First-principles data

r2SCAN+D4 predicts that TiSe$_{2}$ (titanium diselenide) (No. 194) has a B$_{0}$ of 36 GPa.